Simulation summary

1. orthorhombic C1 N1 in Pnnm: DFT (LDA) (remark: doubtful: it includes the strain energy of another functional's geometry) ΔH_f 0.01 eV atom⁻¹
2. trigonal Hf1 S6 Sn1 Ta1 in P3m1, iodine on the sulfur site (site 3 of 6), 1 in 24: PET-MAD-S 1.6 (machine-learned potential) (remark: doubtful: it includes the strain energy of another functional's geometry) energy of substitution 0.57 eV
3. FrLiZnPo2 in I-4m2: r²SCAN+D3(BJ)-ATM harmonic average of the effective mass of holes over crystal directions 0.303 mₑ
4. SrPdGa in P-62m: PET-OMAD-S (machine-learned potential) V/N 21.3 Å^3/atom